ωB97M-V//r²SCAN+rVV10 run on amorphous SiO2 surface with 4.1 OH groups per nm² after chemisorption of Mo(CO)6 as Mo(CO)5* with elimination of CO, reaction Mo(CO)5* + H2 → Mo(CO)5(H2) (which leaves the surface), cell footprint 1.45 nm² (remark: not checked against measurements; one patch of a glass that a learned potential made; the slab has a lower form) finished: surface reaction barrier starting from the adsorbed state = 0.41 eV, energy of the transition state with respect to the separated reactants = 0.36 eV, reaction energy to the adsorbed products, relative to the separated reactants = -0.02 eV, ΔE_rxn (separated reactants → separated products) = 0.79 eV, energy of desorption of the volatile product = 0.81 eV
rev-vdW-DF2//r²SCAN+rVV10 run on H-terminated Si(100)-(2×1), one H per dimer atom, etch step (*Si)2(*SiH)GeF + HF(g) → (*Si)(*SiH)GeF2 + *SiH (HF breaking the Ge-Si back bond; Ge in place of the reacting Si atom), simulation cell with a 1.18 nm² cross-section parallel to the surface (remark: r2SCAN+rVV10 missed its lab check on barriers) finished: E(TS) − E(adsorbed state) = 1.77 eV, E_TS − E_separated reactants = 1.26 eV, reverse activation barrier, E_a,rev = 1.25 eV
rev-vdW-DF2//r²SCAN+rVV10 run on β-Si3N4(0001) with 6.0 OH/nm² and 6.0 NH/nm², reaction O-H* + Mo(NMe2)4 → O-Mo(NMe2)3* + HNMe2 (Mo(NMe2)4 = tetrakis(dimethylamido)molybdenum), cell footprint 1.50 nm² (remark: r2SCAN+rVV10 missed its lab check on barriers; from a constrained structure, not a true saddle; the slab has a lower form) finished: surface reaction barrier starting from the adsorbed state = 0.62 eV, energy of the transition state with respect to the separated reactants = -0.18 eV
rev-vdW-DF2//r²SCAN+rVV10 run on clean Si(001)-2×1, reaction Si2H6(g) → Si2H5* + H* (dissociative adsorption; Si2H5 goes to the Sb atom and H to the Si atom) at the two atoms of one dimer (bare Si and bare Sb), 2.36 nm² cell (remark: r2SCAN+rVV10 missed its lab check on barriers; the saddle covers only part of the step) finished: barrier height referenced to the adsorbed state = 0.31 eV, E_TS − E(separated reactants) = -0.29 eV
RPBE//r²SCAN+rVV10 run on clean Si0.5Ge0.5(001)-(2×1) surface, pseudomorphically strained to Si (−2.0% strain), reaction SiH2Cl2(g) → SiHCl2* + H* (dissociative adsorption) at the two atoms of one dimer (bare Si and bare Si), cell cross-section 2.36 nm² parallel to the surface (remark: r2SCAN+rVV10 missed its lab check on barriers; one random arrangement of the alloy) finished: barrier height referenced to the adsorbed state = 0.24 eV, E_TS − E(separated reactants) = 0.45 eV, barrier for the reverse reaction = 1.97 eV, overall energy barrier (largest rise from any state to a later one) = 0.45 eV